formula	space group	system	theory	remark	result
SiF(ads) + H(ads) → HF(ads) + Si(ads) on Si-terminated tetragonal WSi2(112)	-	-	harmonic transition-state theory on r²SCAN+rVV10//rev-vdW-DF2	the same calculation in rev-vdW-DF2 missed its lab check on barriers	log₁₀(k_−1/s⁻¹), reverse step, per site with θ = 1 for each reacting adsorbate, T = 300 °C 6.2
low-density amorphous SiO2	-	one Kr atom, at one cell's lowest site, centred 3.42 Å from the nearest atom of the undisturbed glass, closest contact Kr to O 3.44 Å	PBE0-D3(BJ) on r²SCAN+rVV10 geometries	not checked against measurements; the glass is a bond-switching model	incorporation energy E_inc (free-gas reference, negative means bound) -0.27 eV
Pb single atom on defective free-standing graphene with one C vacancy	-	-	RPBE on r²SCAN+rVV10 geometries	the same calculation in r2SCAN+rVV10 missed its lab check	binding energy at the most stable site, relative to the free atom (positive = bound) 2.95 eV; E_TS (through-sheet penetration, free atom = 0) 3.22 eV; energy of the most strongly bound site measured from the adatom state on the pristine sheet -2.98 eV; transition-state energy for passing through the sheet, relative to an adatom on the pristine sheet 3.19 eV
gas-phase reaction cyclo[C(CH2CH3)CH2CH2CH2CH] → cyclo[C(CH2)CH2CH2CH2CH] + CH3	-	-	optB88-vdW//PBE0-D3(BJ)	-	ΔH_rxn at 298 K 292.5 kJ/mol
α-Al2O3	R-3c	Ir-on-Al substitution, charge 0, atom: Al with 6 O at 1.84 to 2.02 Å, 2.6 Å from the defect	r²SCAN ΔSCF	such values missed their lab check, which had only other elements	Al 2p core-level shift relative to the perfect crystal 0.26 eV; initial-state contribution to the Al 2p core-level shift relative to the perfect crystal 0.31 eV; final-state relaxation contribution to the Al 2p BE shift from the perfect-lattice value -0.05 eV
HfO4Zr	Pc	Ag-on-Hf substitution, an ordered alloy, in its lowest form at each charge	HSE06	the supercell may bias an open shell's anisotropy; not checked against measurements	(-2/-3) charge transition level above the VBM at -1.5% hydrostatic volume change 2.951 eV; (-2/-3) charge transition level above the VBM at +1.5% hydrostatic volume change 2.677 eV; (-2/-3) charge transition level above the VBM at -2% biaxial strain in the (001) plane 3.034 eV; (-2/-3) charge transition level above the VBM at +2% biaxial strain in the (001) plane 2.534 eV; defect level E(-2/-3) − E_v, uniaxially stressed along [100] to -1% strain 2.823 eV; defect level E(-2/-3) − E_v, uniaxially stressed along [100] to +1% strain 2.795 eV
CaPtSi	Pnma	r2SCAN structure, axes b < a < c	LAK	-	ballistic conductance per unit area across the (001) plane 0.419 ×10¹⁵ S/m²; ballistic conductance per unit area across the (100) plane 0.371 ×10¹⁵ S/m²; ballistic conductance per unit area across the (010) plane 0.552 ×10¹⁵ S/m²; ballistic conductance per unit area across the (110) plane 0.509 ×10¹⁵ S/m²; ballistic conductance per unit area across the (101) plane 0.428 ×10¹⁵ S/m²; ballistic conductance per unit area across the (011) plane 0.540 ×10¹⁵ S/m²
amorphous In-Ga-Zn-O (In:Ga:Zn = 10:1:1)	-	O atom (bonded to 2 In and 1 Ga; 3.83 Å from the defect) at interstitial H (charge -1; as H on metal; nearest metals In at 1.9 Å, In at 2.3 Å, In at 2.9 Å, Ga at 3.1 Å and Ga at 3.4 Å)	r²SCAN	such values missed their lab check; a learned potential made the glass; usually not the lowest form at this charge	¹⁷O quadrupole coupling C_Q (eQV_zz/h) 5.92 MHz; asymmetry parameter η of the electric field gradient tensor 0.20
gallium-doped wurtzite Al0.75Sc0.25N (16.7% of cation sites)	-	(0001) film at +2% biaxial strain, one quasi-random Al28Sc12Ga8N48 cell	r²SCAN	not checked against measurements	longitudinal acoustic velocity along c (open circuit) 8.51 km s⁻¹
dissociation step *CCCHCC → *CHCC + *C2 on the Al-terminated (001) facet of theta-phase CuAl2	-	-	r²SCAN+rVV10//rev-vdW-DF2	not checked against measurements; the surface itself rearranges	reaction energy at infinite separation of the adsorbed species 0.17 eV
gas-phase DEA reaction Co(O)H2 + e⁻ → Co(O)H⁻ + H	-	-	ωB97M-V//ωB97X-D3(BJ)	not checked against measurements; unsure, as CCSD(T) disagrees; the double hybrid and the other functionals disagree; a species has a lower, rearranged form; the neutral has a lower form	thermodynamic energy threshold E_thr at 0 K -1.02 eV
pristine am-InGaZnO4 surface	-	C atom (bonded to O and Co; C-O 1.14 Å, C-Co 1.76 Å; one of 5 alike) of intact adsorbed dicobalt hexacarbonyl tert-butylacetylene, coverage 0.86 per nm²	r²SCAN ΔSCF on r²SCAN+rVV10 geometries	its lab check passed, but had no case like this; one small patch, and a learned potential made the glass; less sure, as electrons probably drifted into a level that the hole pulls down	C 1s core ionization energy (relative to the vacuum level of the surface with no adsorbate, calibrated using one experimental peak) 293.27 eV
RhSi	Pnma	(110) top surface, current along [1-10], single crystal with fully diffuse surfaces	r²SCAN + a Boltzmann size-effect model	not checked against measurements; its bulk resistivity comes from a calculation that missed its lab check	electrical resistivity as a 5 nm thin film at 295 K 328 μΩ cm; electrical resistivity as a 10 nm thin film at 295 K 261 μΩ cm; electrical resistivity as a 20 nm thin film at 295 K 226 μΩ cm
polar Pca2₁ phase of ZrO2 with 12.5 cat.% Gd and 12.5 cat.% Nb	-	stress-free, one quasi-random Zr24Gd4Nb4O64 cell, uniform polarization reversal through the tetragonal structure	r²SCAN	not checked against measurements	polarization reversal barrier 16.2 meV per formula unit; reaction energy of polarization switching, E_final − E_initial, without dopant rearrangement -3.8 meV per formula unit; half the switched polarization along c 48.2 μC/cm²
Si-N bond scission by aqueous HCl in Si(OH)3-NH2 (a model cluster for Si3N4)	-	3 further explicit waters, etchant at 1 mol/L, its parts already together, associative path	r²SCAN-D4/SMD//B3LYP-D4	this method missed its lab check; the change with temperature is unreliable; ωB97M-V's Si-N barriers are far below those from measured etch rates	base-10 logarithm of the per-bond Eyring rate in s⁻¹ at 80 °C and a pre-associated etchant concentration of 1 mol L⁻¹ 5.3
GaAs	F-43m	ordered alloy with Cd on 1 of 8 Ga sites, neutral Ga7CdAs8 cell of symmetry F-43m, in tension along [111], other stresses relaxed	r²SCAN	-	transverse strain perpendicular to the loading direction and to [1-10] at 1% tensile strain -0.3 %; transverse strain perpendicular to the loading direction and to [1-10] at 2.5% tensile strain -0.6 %; transverse strain perpendicular to the loading direction and to [1-10] at 5% tensile strain -1.2 %; transverse strain perpendicular to the loading direction and to [1-10] at 7.5% tensile strain -1.6 %; transverse strain perpendicular to the loading direction and to [1-10] at 10% tensile strain -1.9 %; transverse strain perpendicular to the loading direction and to [1-10] at 12.5% tensile strain -2.1 %
amorphous In-Ga-Zn-O (In:Ga:Zn = 1:1:2)	-	O atom (bonded to 1 In and 3 Zn at 1.94 to 2.10 Å), defect-free, quenched sample 1	r²SCAN with semicore states	such values missed their lab check; a learned potential made the glass	¹⁷O quadrupole coupling C_Q (eQV_zz/h) 1.86 MHz
gas-phase reaction ScCp2Cl → ScCp2 + Cl	-	-	ωB97M(2)//PBE0-D3(BJ)	not checked against measurements	ΔH_rxn at 298 K 496.1 kJ/mol
solution reaction HF + Si(OH)3(OGa(OH)2(H2O)) → SiF(OH)3 + Ga(OH)3(H2O) (solvent: water)	-	undissociated molecules at 1 mol/L in pure water, no explicit solvent	DLPNO-CCSD(T)/CBS//B3LYP-D4 plus ωB97M-V/SMD solvation	checked against only a few measurements; the continuum hydrates HF too weakly	Δ_rG(25 °C) -24.7 kJ/mol
clean Mo(110) surface	-	Si atom (in ClSi; bonded to Cl, and to 4 Mo of the surface) of reacted SiCl4 (split into ClSi (on Mo) and 3 × Cl (on Mo)), coverage 0.89 per nm²	r²SCAN ΔSCF on r²SCAN+rVV10 geometries	not checked against measurements; other products may be lower	shift in Si 2p3/2 core ionisation energy (binding energy plus adsorbate-free surface work function) relative to silicon attached to 4 Cl in SiCl4 gas -6.46 eV; initial-state Si 2p3/2 binding energy shift (vs. Si bound to 4 Cl in gaseous SiCl4, work function of the adsorbate-free surface added) -2.98 eV; Si 2p3/2 binding-energy shift due to final-state effects, relative to silicon bonded to 4 chlorine atoms in gaseous SiCl4, after adding the work function of the surface without adsorbates -3.48 eV
HfF4(100)	-	reaction Hf* + 4 F* + H(Me2amd)(g) → Hf vacancy + HfF3(Me2amd)(g) + HF(g) (Me2amd = N,N'-dimethylacetamidinate) at a top Hf atom (originally bonded to 6 F), 1.52 nm² cell	rev-vdW-DF2//r²SCAN+rVV10	r2SCAN+rVV10 missed its lab check on which materials etch	energy change of the overall reaction per etched atom 2.93 eV
the first transition state in the aqueous cleavage of the Ga-N bond of Ga(OH)2(H2O)-NHGa(OH)2(H2O) (a cluster model of GaN) by two HF	-	3 further explicit waters, etchant at 1 mol/L, its parts already together, a path on which the metal first binds the new group; at this point: Ga-F forms and H transfer	ωB97M-V/SMD//B3LYP-D4	-	Wiberg bond index of the Ga–N bond to the leaving group 0.52; IAO charge on the central Ga atom 1.34 e; IAO partial charge of the leaving nitrogen atom -0.96 e; forming-bond Ga–F Wiberg index 0.15
gas-phase reaction Ru(hfac)2(CO)2 + NH3 → Ru(NH2)(hfac)(CO)2 + Hhfac	-	hfac: hexafluoroacetylacetonato	ωB97M(2)//PBE0-D3(BJ)	not checked against measurements	heat of reaction at 298 K (ΔH, negative if exothermic) 158.7 kJ/mol
bare Cu(100) surface	-	ordered monolayer of the alkyne C14H26 (R-C≡CH → RCC* + ½ H2, R = dodecyl)	rev-vdW-DF2	not checked against measurements; a small difference, which magnifies errors	ΔE_rxn per additional molecule for a coverage change from 3.94 to 4.51 nm⁻² (exothermic if negative) -1.5 eV; ΔE_rxn per additional molecule for a coverage change from 4.51 to 5.26 nm⁻² (exothermic if negative) -2.0 eV